DFT results

- C9H8MgN2O6 (Cc): r²SCAN+rVV10 theoretical min. direct gap 3.74 eV
- La₃N₂Br₃ (No. 63): HSE06 hybrid DFT theoretical min. direct gap 2.50 eV, theoretical band gap including spin-orbit coupling 2.12 eV
- InV₃O₉ (No. 15): HSE06 hybrid DFT theoretical min. direct gap 4.25 eV, theoretical band gap including spin-orbit coupling 4.20 eV
- TlAgRuF₆ (No. 5): HSE06 hybrid DFT theoretical min. direct gap 2.48 eV
- Rb₅CuCl₆ (No. 12): r²SCAN+rVV10 theoretical min. direct gap 2.88 eV
- Ba₃Np₂VO₉ (No. 164): HSE06 hybrid DFT theoretical min. direct gap 0.84 eV
- Cs3CaGe2Br9 (P-3m1): HSE06 hybrid DFT theoretical min. direct gap 2.80 eV, theoretical band gap including spin-orbit coupling 2.76 eV
- C22H16N2O (P1): HSE06 hybrid DFT theoretical min. direct gap 3.48 eV, theoretical band gap including spin-orbit coupling 3.48 eV
- KAlAs₂O₇ (No. 2): HSE06 hybrid DFT theoretical min. direct gap 5.52 eV, theoretical band gap including spin-orbit coupling 5.45 eV
- Na₂CeUS₄ (No. 10): HSE06 hybrid DFT theoretical min. direct gap 0.72 eV
- SrAgSeF (P4/nmm): HSE06 hybrid DFT theoretical min. direct gap 2.06 eV, theoretical band gap including spin-orbit coupling 1.98 eV
- PdTcF₆ (No. 148): HSE06 hybrid DFT theoretical min. direct gap 3.38 eV
- RbHgBrF₂ (No. 11): r²SCAN+rVV10 theoretical min. direct gap 2.76 eV, theoretical band gap including spin-orbit coupling 2.66 eV
- AgNpBr6 (C2/m): HSE06 hybrid DFT theoretical min. direct gap 1.14 eV
- C10H22Cl2N2O4 (P-1): HSE06 hybrid DFT theoretical min. direct gap 6.63 eV, theoretical band gap including spin-orbit coupling 6.63 eV
- AgBiO(SeO₄) (No. 15): HSE06 hybrid DFT theoretical min. direct gap 1.86 eV, theoretical band gap including spin-orbit coupling 1.43 eV, theoretical lowest direct energy gap with spin–orbit effects 1.55 eV
- CrGeRuO₆ (No. 102): HSE06 hybrid DFT theoretical min. direct gap 1.27 eV
- BiTi₄S₈ (No. 216): HSE06 hybrid DFT theoretical min. direct gap 0.95 eV
- Sr5H(PO4)3 (P63/m): HSE06 hybrid DFT theoretical min. direct gap 5.80 eV, theoretical band gap including spin-orbit coupling 5.73 eV
- Li₃Fe(CO₃)(PO₄) (No. 11): HSE06 hybrid DFT theoretical min. direct gap 4.22 eV
- K₂SnGeCl₆ (No. 146): r²SCAN+rVV10 theoretical min. direct gap 2.63 eV, theoretical band gap including spin-orbit coupling 2.47 eV
- AcFeO₃ (No. 221): r²SCAN+U theoretical min. direct gap 2.88 eV, theoretical band gap including spin-orbit coupling 2.74 eV
- Sr₂MnTiO₆ (No. 123): HSE06 hybrid DFT theoretical min. direct gap 1.72 eV
- C₂H₄N₆O₄ (No. 2): HSE06 hybrid DFT theoretical min. direct gap 3.88 eV, theoretical band gap including spin-orbit coupling 3.86 eV